DFT results

| Crystal | Space group | System | Theory | Result |
|---|---|---|---|---|
| AsCuGa₂S₂ | I4̄m2 | - | r²SCAN | G-modulus 41 GPa; elastic modulus 105 GPa |
| SSc₂Si | Cmcm | (010) face | r²SCAN | γ_surf 0.55 J/m² |
| Ga₃HfNi₁₂ | Im3̄m | - | r²SCAN | computed band-gap energy 0.00 eV |
| Ni₂Zn₁₃ | P1̄ | - | r²SCAN | formation enthalpy -0.08 eV/atom |